Formula; Case; Functional; Remark; Mo 3d5/2 binding energy (referenced to the Fermi level, calibrated to one measured line) [eV]; XPS chemical shift of Mo 3d5/2 from the substrate component [eV]
pristine molybdenum (110) substrate; "surface Mo atom (bonded to 10 Mo, and to Cl of the adsorbate; level with the adsorbate-free surface's top heavy atom; one of 6 alike) beside reacted WOCl4 (split into Cl3OW (on Mo) and Cl (on Mo)), adsorbed at an areal density of 0.89/nm²"; PBEsol ΔSCF on r²SCAN+rVV10 geometries; "its lab check passed, but had no case like this; other products may be lower"; 227.72; -0.18